According to DFT-HSE06, Cd4As7P (P1) has an energy of mixing from CdP2 and CdAs2 in the Pna21 structure of 8.418 meV/atom.